Simulation summary

Formula; Space group; Case; Theory; Remark; Formation enthalpy [eV]
hexagonal InTa4C2As; P-6m2, no. 187; neutral vacant In site (Va_In), 32-site supercell, all Δμ = 0 relative to the elemental phases; HSE06 hybrid DFT; doubtful: it includes the strain energy of another functional's geometry; 2.14
HfTi2Si2; P4/mbm; neutral Hf-on-Ti antisite, 30-atom cell, from the pure elements; HSE06 hybrid DFT; doubtful: it includes the strain energy of another functional's geometry; 0.08
Na8Cu5O10; Cm; neutral Na vacancy (site 4 of 5), 46-atom cell, from the pure elements; DFT (PBEsol); -; 1.46
trigonal NbTa5C6; P-3m1, no. 164; neutral vacant Ta site (Va_Ta) (site 2 of 3), 48-site supercell, all Δμ = 0 relative to the elemental phases; HSE06 hybrid DFT; doubtful: it includes the strain energy of another functional's geometry; 4.56
SrRu2BGe2; P4/mmm; neutral C interstitial, 24-atom cell, from the pure elements; PET-OMAD-S (machine-learned potential); -; 2.49
orthorhombic ordered PbSe0.375Te0.625; Pmm2, no. 25; neutral vacant Pb site (Va_Pb) (site 2 of 6), 32-site supercell, all Δμ = 0 relative to the elemental phases; r2SCAN+rVV10; -; 2.19
MgPbSe2; P-1; neutral Se vacancy (next to 3 Mg and 3 Pb), 32-atom cell, from the pure elements; DFT-LDA; doubtful: it includes the strain energy of another functional's geometry; 2.65
Rh4Ni; I4/mmm; neutral C interstitial, 25-atom cell, Rh-rich; PET-OMat-S (machine-learned potential); -; 0.56